Task: estimate the r²SCAN result for BP (F-43m) (in shear on (111) along [11-2], other stresses relaxed).
Answer: d(B–P) of the most stretched bond at shear strain γ = 38.5% 2.081 angstrom, d(B–P) of the most stretched bond at shear strain γ = 42% 2.106 angstrom, d(B–P) of the most stretched bond at shear strain γ = 45.5% 2.180 angstrom, d(B–P) of the most stretched bond at shear strain γ = 46.4% 2.229 angstrom and d(B–P) of the most stretched bond at shear strain γ = 47.2% 2.311 angstrom